Simulation summary

[r2SCAN+D3(BJ)] InGa5Al2Se8 in P3m1 (remark: doubtful: it includes the strain energy of another functional's geometry): formation energy = -0.70 eV/atom
[PBEsol] LaTa3O9 in C2/m (remark: doubtful): hole mass (harmonic mean over directions) = 1.633 m_e